Task: estimate the PBEsol result for a (110)-oriented surface of fcc Ti (10.0-Å-thick slab).
Answer: vacuum work function 3.38 eV
As measured, Ti (P63/mmc) has a work function of 4.1 eV (polycrystal, preferred literature value).

Task: estimate the PBE result for a (100)-oriented surface of B31 NiSi (7.7-Å-thick slab).
Answer: vacuum work function 4.84 eV
Experimentally, NiSi (Pnma) has a work function of 4.82 eV.

Task: estimate the r²SCAN result for a (110)-oriented surface of L21 FeRu2Sn (4.3-Å-thick slab) (remark: doubtful).
Answer: vacuum work function 4.57 eV

Q: What does PBEsol give for a (11-20)-oriented film of BCSc (thickness of about 7 Å, with substitution of the outermost Sc by Y)?
A: The vacuum work function is 2.60 eV.

Task: estimate the PBE result for a freestanding sheet of MoS4Ta (#59) (1 monolayer).
Answer: vacuum work function 5.93 eV

Q: What does revPBE give for a (11-20)-oriented surface of C2SiZr (#186) (4.9-Å-thick slab)?
A: The vacuum work function is 3.10 eV.

Q: What does LDA give for a (010)-oriented surface of B3CCr3V (#38) (5.9-Å-thick slab) (remark: doubtful)?
A: The vacuum work function is 4.57 eV.

Task: estimate the rev-vdW-DF2 result for a (010)-oriented film of CoCuSi2 (ca. 11 Å thick, in the ordered crystal's own setting, outermost Cu sites occupied by Ag).
Answer: vacuum work function 3.93 eV